Simulation summary

HSE06 + SOC predicts that the junction between Zn0.9375Mg0.0625S0.6875Te0.3125 and Ge, strained to Ge (110) has a valence band step from Ge to Zn0.9375Mg0.0625S0.6875Te0.3125 of -1.203 eV, a computed band gap of Zn0.9375Mg0.0625S0.6875Te0.3125 of 2.024 eV and a computed band gap of Ge of 0.716 eV.

a dielectric-dependent hybrid + SOC gives the junction between β-Al0.5In0.5GaO3 and β-Al0.5In0.25Ga1.25O3, strained to β-Ga2O3 (001) (remark: this method failed a lab check: barrier for holes) a valence band step from β-Al0.5In0.25Ga1.25O3 to β-Al0.5In0.5GaO3 of 0.138 eV.